Formula, Symmetry, Functional, Computed widest gap near the Fermi level [eV], Computed gap between filled and empty levels [eV]
SrSn2As2, "R-3m, rhombohedral", r²SCAN0, 0.861, 0.861